| Formula | Space group | Case | Theory | Remark | Result |
|---|---|---|---|---|---|
| Cd3Zn2S4Se | R3m | uniaxial [11-20] strain of -1.5% | DFT-HSE06 | without LO-TO splitting | ω_max(Γ) 332 cm-1 |
| BeZnSe2 | Pna21 | at p = 6 GPa | B1WC | - | calculated lowest direct bandgap 3.905 eV |
| InBN2 | P-4m2 | (110) plane strained biaxially by +0.75% | DFT-r2SCAN | - | energy relative to the unstrained structure 1.182 meV/atom; half-trace of the in-plane stress tensor (compression negative) 2.735 GPa |
| SrPd4Ag | F-43m | - | revTPSS | - | atomic volume 18 Å³ per atom |